Computed values

a free-standing (100) film of 3 cation layers cut from polar orthorhombic (Pca21) HfO2, polar axis c, bare by r2SCAN+rVV10 (remark: not checked against measurements; it may have no barrier to the lower form; only metastable; the k-mesh can miss a band edge) → mean electron affinity χ of the two faces, referenced to the bulk conduction band minimum 2.60 eV
a free-standing (110) film of 10 cation layers cut from monoclinic (P21/c) ZrO2, bare by one-shot HSE06 on r2SCAN+rVV10 orbitals and geometries (remark: not checked against measurements; the k-mesh can miss a band edge) → mean electron affinity χ of the two faces, referenced to the bulk conduction band minimum 1.52 eV
isolated slab with 7 metal-atom layers built from bulk P42/nmc Hf₀.₅Zr₀.₅O₂ in the (001) orientation, indexed on a 3.6 × 3.6 × 5.2 Å cell, Hf and Zr in alternate planes, bare by one-shot HSE06 on r2SCAN+rVV10 orbitals and geometries (remark: not checked against measurements; the k-mesh can miss a band edge) → mean electron affinity χ of the two faces, referenced to the bulk conduction band minimum 2.92 eV